When the BiSc₂O₂(1 0 1) surface (space group I4/mmm) is calculated with r2SCAN+rVV10, the surface energy is 1.0 J/m2.
We ran r2SCAN meta-GGA on the TiGe₂(1 3 1) surface (space group Cmcm) and found that its surface energy is 1.1 J/m2.
When the HfNi₂ZnAl₄(1 0 0) surface (space group I4/mmm) (no spin) is calculated with r2SCAN meta-GGA, the surface energy is 1.8 J/m2.
We ran r2SCAN meta-GGA on the NbRh₇(1 1 0) surface (space group Fm3̄m) and found that its surface energy is 2.6 J/m2.
When the GdZnGa₃(2 2 1) surface (space group Pm3̄m) is calculated with r2SCAN+rVV10, the surface energy is 1.0 J/m2.
When the La₂CoSb₄(0 0 1) surface (space group P4̄m2) is calculated with r2SCAN meta-GGA, the surface energy is 0.8 J/m2.
We ran r2SCAN meta-GGA on the Ag₆Cd(134̄1) surface (space group R3̄) and found that its surface energy is 1.0 J/m2.
When the Fe₅Co(1 1 2) surface (space group P4/mmm) is calculated with r2SCAN meta-GGA, the surface energy is 2.8 J/m2.
When the Fe₂BiO(1 1 0) surface (space group I4₁/amd) is calculated with r2SCAN meta-GGA (remark: perhaps lowered by a distortion), the surface energy is 0.5 J/m2.
We ran r2SCAN meta-GGA on the fcc Pd(3 3 1) surface and found that its surface energy is 1.8 J/m2. Experiment gives Pd (fcc, Fm-3m) a mean surface energy of 2.1 J/m².
We ran r2SCAN meta-GGA on the YSn₂(1 3 0) surface (space group Cmcm) and found that its surface energy is 0.9 J/m2.
We ran r2SCAN meta-GGA on the (30-31) surface of TmNi6Si4 (space group P-6m2) (no spin) and found that its surface energy is 1.9 J/m2.